Computed values

Within PBEsol, D022 VAl3 (space group I4/mmm) (+1.6% uniaxial strain along [100]) is found to have a volume of 14.5 Å³ per atom.
Within r2SCAN, Ra2AsI (space group R-3m) (-1% uniaxial strain along [11-20]) is found to have an energy relative to the unstrained cell of 0.471 meV/atom and a uniaxial stress, positive in tension of -0.328 GPa.
Within r2SCAN, ZnZrPbO<sub>5</sub> (space group P-1, triclinic) is found to have a static permittivity of 29.9.
Rb2KTeH (space group P4/mmm) was studied in SevenNet-l3i5 (machine-learned potential), where its bulk modulus equals 21 GPa.
Within r2SCAN+D4+SOC, Ga<sub>6</sub>PSb<sub>5</sub> (space group Pmm2, orthorhombic) (remark: doubtful: it includes the strain energy of another functional's geometry) is found to have an energy of formation of -0.23 eV per atom.
Within MACE-MPA-0 (machine-learned potential), LiLu<sub>2</sub>AuO<sub>2</sub>Te<sub>2</sub> (space group P-4m2, tetragonal) is found to have a volume of 19.4 Å³ per atom.
SnGe<sub>4</sub>Si (space group Imm2, orthorhombic) was studied in PBEsol, where its energy of formation equals 0.06 eV per atom.
MgGa<sub>2</sub>Se<sub>3</sub>Te (space group P1, triclinic) (+1.5% uniaxial strain along [010], other dimensions held) was studied in PBEsol, where its energy relative to the unstrained cell equals 0.900 meV/atom and its uniaxial stress, positive in tension equals 0.717 GPa.